Calculated properties

HSE06 hybrid DFT predicts that S12A7 (P1) has a computed smallest valence-to-conduction band separation at the same k-point of 4.03 eV and a computed Eg^SOC of 4.03 eV. HSE06 hybrid DFT predicts that K1 Si1 Sr1 Te3 (Cmce) has a computed smallest valence-to-conduction band separation at the same k-point of 2.81 eV and a computed Eg^SOC of 2.60 eV.